BiPt2Sb (P-6m2, hexagonal), neutral vacancy on the Sb sublattice, 32 atoms per supercell, pure elements as reference
functional: DFT-HSE06
remark: doubtful: it includes the strain energy of another functional's geometry
energy of formation: 1.65 eV

Hg3MgCa2O6 (C2/m, monoclinic)
functional: MACE-MPA-0+D3(BJ) (machine-learned potential)
formation enthalpy: -1.86 eV per atom

Cu5Pt2Ge (Pbam, orthorhombic)
functional: DFT-r2SCAN
mean atomic volume: 12.9 Å^3/atom

CoMnGe (P31m, trigonal), neutral vacancy on the Ge sublattice (next to 3 Co and 6 Mn), supercell of 27 atoms
functional: vdW-DF2
DOS within ~0.4 eV of E_F: 0.777 states/eV per atom
near-E_F spin polarization: -24.14 %
total spin moment per cell: 34.41 μ_B
maximum spin magnetic moment on a single atom: 3.097 μ_B

Nb2Hf2CN3 (P4/mmm, tetragonal), neutral Hf-on-Nb antisite, supercell of 32 atoms
functional: DFT-r2SCAN
DOS within ~0.4 eV of E_F: 0.374 states/eV per atom

HgZn2Te3 (Imm2), (010) surface, 13.2 Å film
functional: DFT-r2SCAN
ionisation energy: 5.19 eV

Ta3CSe3 (R-3, rhombohedral), two-dimensional structure, 2-layer stack
functional: rVV10
DOS within ~0.2 eV of E_F: 0.461 states/eV per atom

Bi2S3 (R-3c), (0001) surface, 12.4 Å film
functional: HSE12
calculated E_gap: 2.15 eV
measured: bulk Bi2S3 (orthorhombic, Pnma): band gap 1.3 eV

SnGe2 (Pmm2), In substituting for Sn (site 2 of 4), 1 in 8
functional: r2SCAN+SOC
DOS within ~0.4 eV of E_F: 0.093 states/eV per atom

Cu3AsSe4 (I-42m), Ir substituting for Cu (site 2 of 2), 1 in 12
functional: DFT-PBEsol
DOS within ~0.4 eV of E_F: 0.406 states/eV per atom

Ga2AgRhLa (Cmme, orthorhombic), Cu-on-Ag substitution, 1 out of 6
functional: DFT-r2SCAN
length of lattice vector a: 6.172 Å
b-axis length: 6.195 Å
lattice parameter c: 10.32 Å
mean dopant–neighbour distance over the 5 closest atoms: 2.458 Å
lattice volume change on a per-atom basis: -1.364 %

Pd4Ti3(001) (I4/mmm, tetragonal), thickness t = 10.2 Å
functional: DFT-PBEsol
DOS within ~0.2 eV of E_F: 1.203 states/eV per atom